Nb diffusion along the (10-11)[1-210] symmetric tilt grain boundary in hcp Ru; DFT-PBEsol (remark: the same calculation in r2SCAN missed its lab check); energy difference between substitutional Nb and the most stable state of Nb there 0.00 eV; energy difference between the substitutional Nb–vacancy pair on Ru sites and the most stable state of Nb there 2.07 eV